Simulation summary

Task: estimate the DFT-r2SCAN result for Nb3RhIr2 [P4/mmm].
Answer: shear modulus 99.2 GPa, Young modulus 264 GPa, Poisson's ratio 0.33, theoretical density 13.4 g/cm³, inverse volume compressibility 261 GPa and A^U 1.1